Simulation summary

| formula | symmetry | method | E(VB) − E(VB−1) [eV] |
|---|---|---|---|
| monoclinic CsBSe$_{2}$ | C2/c | r2SCAN+rVV10 | 0.21 |
| monoclinic C$_{5}$H$_{8}$N$_{4}$OS | P2$_{1}$/c | r2SCAN+rVV10 | 0.00 |
| tetragonal Li$_{2}$SrTa$_{2}$O$_{7}$ | I4/mmm | r2SCAN | 0.00 |
| monoclinic Ge(SO$_{4}$)$_{2}$ | C2/m | r2SCAN+rVV10 | 0.00 |
| CaSn(OH)2Br2 | P3m1 | r2SCAN | 1.80 |
| Fr2NaPmCl6 | Fm-3m | r2SCAN+rVV10 | 0.00 |
| tetragonal Ta$_{9}$VO$_{25}$ | I$\bar{4}$ | r2SCAN | 0.00 |
| orthorhombic K$_{2}$SrCdBi$_{2}$ | Pmc2$_{1}$ | r2SCAN+rVV10 | 0.00 |
| orthorhombic Ba$_{3}$Zn$_{2}$(BO$_{3}$)$_{3}$F | Pnma | r2SCAN | 0.00 |
| cubic Rb$_{2}$PbHgF$_{6}$ | Fm$\bar{3}$m | r2SCAN | 1.49 |
| Ba2Mg2P3 | C2/m | r2SCAN+rVV10 | 0.52 |
| monoclinic Zn$_{3}$AsI$_{2}$Cl | Pm | r2SCAN+rVV10 | 0.46 |